Calculated properties

monoclinic Ta4AsP3 in No. 5 was studied in PET-OMAD-S (machine-learned potential), where its volume per atom equals 15.9 Å³/atom.
Within PBE, a neutral aluminum vacancy (V_Al) (site 1 of 2) in trigonal Ga2AlP3 in No. 156 (calculated in a cell of 36 atoms) is found to have a mean radial displacement of the defect's first coordination shell (positive outward) of -0.069 angstrom and a maximum displacement of a host atom from its unrelaxed position of 0.153 angstrom.
Within r2SCAN, the (110) surface of W6Mo in C2/m (4.3 Å film) is found to have a mean density of states in a window of roughly ±0.2 eV centred on EF of 0.872 states/eV per atom.
tetragonal IrRhNiAl3 in No. 99 was studied in PBE, where its lowest zone-center optical phonon frequency (negative if imaginary) equals 99.97 cm^-1.
Within PBE, trigonal CsRbZrF6 in No. 156 is found to have an E_f of -3.42 eV per atom.
A neutral zirconium vacancy (V_Zr) in rhombohedral HfZrCN in No. 160 (calculated in a cell of 28 atoms) was studied in r2SCAN, where its mean radial displacement of the defect's first coordination shell (positive outward) equals 0.116 angstrom and its maximum displacement of a host atom from its unrelaxed position equals 0.135 angstrom.
Al substituting for Ti in ZrTiTe4 in P2/m (1 in 4) was studied in PBE+D3(BJ), where its mean density of states in a window of roughly ±0.4 eV centred on EF equals 0.413 states/eV per atom.
rhombohedral NaLi3Nb4O12 in No. 146 was studied in SevenNet-l3i5 (machine-learned potential), where its arithmetic mean of the Voigt and Reuss shear moduli equals 37.73 GPa, its Young's modulus E in the Hill approximation equals 99.76 GPa, its highest Gamma-point phonon wavenumber of the calculated cell equals 865.3 cm^-1, its ΔE_mix vs. R3c LiNbO3 and R3c NaNbO3 equals 11.33 meV/atom, its Poisson's ratio (Voigt–Reuss–Hill average) equals 0.322 and its longitudinal wave velocity of the polycrystalline aggregate equals 5.739 km/s.
The (100) facet of tetragonal zirconium trialuminide (slab thickness = 6.0 Å) was studied in EAM (force field), where its specific surface energy equals 1.03 J/m².
A tantalum substitutional on zirconium (Ta_Zr) in monoclinic ZrMoTe4 in No. 11 (25% Ta substitution) was studied in r2SCAN, where its mean density of states in a window of roughly ±0.4 eV centred on EF equals 0.375 states/eV per atom.
The (010) surface of ZrHfO4 in Pmmn (3.5 Å film) was studied in LDA, where its electron affinity equals 2.71 eV.
Within MACE-MPA-0 (machine-learned potential), Sn4S5Te2Se in Cm is found to have a transverse acoustic velocity vT in polycrystalline form of 1.950 km/s and a Debye characteristic temperature from elastic data of 214.7 K.